First-principles data

Calculations on interstitial scandium in diamond cubic elemental silicon (charge +2, spin 1/2, about C3v symmetry, nucleus: Sc with 10 Si at 2.49 to 2.83 Å, part of the defect and with the most spin) with hybrid DFT (HSE06) (remark: transition-metal guests' couplings missed their lab check; the orbital term is left out, and may be large) yield an isotropic component of the ⁴⁵Sc hyperfine interaction of -21.9 MHz and an axial ⁴⁵Sc HFC parameter b (A∥ = A_iso + 2b) of 13.4 MHz.